Simulation summary

crystal  method  remark  result
one Pt adatom on free-standing monolayer 1H-MoS₂ with a 21.8° pentagon/heptagon tilt grain boundary (S-S bonded)  r²SCAN+rVV10  not checked against measurements; a trap on the path costs more to leave; leaving the opening costs more  penetration barrier through the sheet from the landing site 1.08 eV
V/1T-PtS₂ monolayer with one upper-face S monovacancy (one V atom, no substrate)  r²SCAN+rVV10  not checked against measurements; a trap on the path costs more to leave; from below, a trap on the path costs more to leave  through-sheet diffusion barrier from above, starting at the landing site 1.51 eV; energy barrier for penetration through the sheet from below, measured from the landing site 1.14 eV
one Mn adatom on freestanding perfect h-BN monolayer with the in-plane lattice expanded by 6% biaxially  r²SCAN+rVV10  not checked against measurements; assumes that the spin changes freely  penetration barrier through the sheet from the landing site 2.86 eV
one tin atom on an unsupported 1H-WSe₂ monolayer with two neighbouring columns of selenium removed  r²SCAN+rVV10  not checked against measurements; leaving the opening costs more  penetration barrier through the sheet from the landing site 1.44 eV; permeation barrier across the sheet, referenced to the lowest-energy site 1.61 eV